DFT results

Al3AsSb2 [P3m1, No. 156], -2% biaxial strain parallel to (10-10) | PBE | mean electron mass 0.12 m_e
Ga3AlN3P [Cm] | PBEsol | volume 13.1 Å³/atom